Simulation summary

compound & symmetry & method & remark & conduction-band effective mass [mₑ] \\
\hline
monoclinic KRbSb2F8 & C2 & r2SCAN+D3(BJ) & - & 1.43 \\
MgBeGe2As2P2 & C2 & r²SCAN & - & 0.22 \\
orthorhombic Hg2MgSSe2 & Cmc21 & SCAN & - & 0.08 \\
tetragonal Al2MgSe4 & I-42m & GGA-PBEsol & - & 0.18 \\
orthorhombic RbCsSe2 & Pmc21 & GGA-PBEsol & - & 1.06 \\
BaTiN2 & I-42d & r²SCAN & - & 1.55 \\
tetragonal SnBaN2 & I-42d & rev-vdW-DF2 & - & 0.29 \\
Sr2HgO2Cl2 & C2/m & r²SCAN & - & 0.58 \\
hexagonal CdBaSe2 & P63/mmc & SCAN & - & 0.18 \\
cubic InCsH4 & F-43m & SCAN+rVV10 & - & 0.71 \\
KNaLiAs & R3m & r²SCAN & - & 0.14 \\
Rb2HfBr4I2 & C2/m & mTASK & doubtful & 1.76 \\
tetragonal ScInB2As4 & I-42m & HSE & - & 0.33 \\
monoclinic Au2RbCsBr2F4 & Cm & GGA-PBEsol & doubtful & 7.05 \\
SiC3O8 & C2 & TM & doubtful & 1.74 \\
Ba2Al2O5 & C2/m & GGA-PBEsol & - & 0.80 \\
orthorhombic CdSrBaBr6 & Imm2 & HSE & - & 0.50 \\
tetragonal MgCaAsH & P4/nmm & LDA (VWN) & - & 0.37 \\
rhombohedral PbPtF6 & R-3 & r²SCAN & - & 1.21 \\
KLu2NbO6 & C2/m & r²SCAN & doubtful & 3.01 \\
rhombohedral PbNaSeCl & R3m & r²SCAN & - & 0.35 \\
monoclinic WMgSe4 & C2/c & r2SCAN+rVV10 & doubtful: the gap is so narrow that the bands may be inverted & 0.76 \\
tetragonal ScBaSe2F & P4/mmm & GGA-PBEsol & - & 0.28 \\
cubic SnAg3KSe4 & P-43m & r²SCAN & - & 0.26 \\
rhombohedral TiZr3F8 & R3m & rVV10 & - & 0.96 \\
tetragonal Ca2Cs2AsSb & P4mm & mBEEF & - & 0.27 \\
orthorhombic LuNbO4 (lutetium niobate) & Pban & r²SCAN & - & 3.36 \\
Cd8SeTe7 & P-4m2 & BLYP+D3(BJ) & - & 0.06 \\
Cs3RbN6Br2 & P4 & DFT-LDA & - & 0.73 \\
monoclinic Pb2SrO2Br2 & C2/m & DFT-LDA & - & 0.47 \\
cubic PbPdTi & F-43m & TASK & - & 1.06 \\
BaMgNF & P4/nmm & rev-vdW-DF2 & - & 0.30 \\